Computed values

At the r²SCAN level, PrY₃S₆ [P2₁/m, #11] (remark: without LO-TO splitting) shows a maximum zone-center phonon frequency (no LO-TO splitting) of 347 1/cm.

According to r2SCAN+SOC, holes in the valence band of AuGeP [C2, #5] (remark: The undoped crystal's own electrons and holes change the coefficient by 10 μV/K or more up to 10¹⁸ per cm³ at 600 K and up to 10¹⁹ at 900 K, and the second set's often at heavier doping and lower temperature too. Those values hang on the gap, and on giving electrons and holes the same relaxation time. r2SCAN usually makes a gap too narrow. HSE06 gives these bands a gap of 0.57 eV) has a (PF/τ)_max (300 K, abs(S) ≥ 100 μV/K) of 18 ×10¹⁰ W/(m K² s).